ZnAl2ZrN4 (Pm, #6) was studied in GGA-PBEsol, where its ΔE_f equals -1.12 eV/atom.

Within PBEsol+DMFT, CaFe2SiP (I4mm) is found to have a largest persistent d-electron local moment in the paramagnet of 0.311 μB, a max. d-shell μ_inst of 1.682 μB and a quasiparticle mass renormalisation of 1.427.

YAg4Zn2 (I4/mmm, #139) was studied in DFT-LDA, where its ΔE_f equals -0.24 eV/atom.

Within r²SCAN, WTlOI2Br2 (C2/m, #12) is found to have a density of electronic states g(E) within roughly 0.4 eV on either side of the Fermi level of 0.514 states/eV per atom.

Ca4PSbBr2 (P2/m, #10) was studied in r²SCAN, where its ΔE_f equals -1.73 eV/atom.

Ti3IrRhIn3 (P-6, #174) was studied in PBEsol+DMFT, where its largest persistent d-electron local moment in the paramagnet equals 0.118 μB, its max. d-shell μ_inst equals 1.595 μB and its quasiparticle mass renormalisation equals 1.155.

Within r²SCAN, BaPdAgCd (R3m, #160) is found to have a ρλ figure of merit for basal-plane transport of 14.90 10⁻¹⁶ Ω m² and a ρλ figure of merit for c-axis transport of 31.51 10⁻¹⁶ Ω m².

Within r²SCAN, BaCo2Sn2 (I4/mmm, #139) (on the lattice of BaIr2Sn2) is found to have a density of electronic states g(E) within roughly 0.2 eV on either side of the Fermi level of 0.744 states/eV per atom, a near-E_F spin polarization of -26.22 % and a maximum atom-resolved spin moment of 1.677 μB.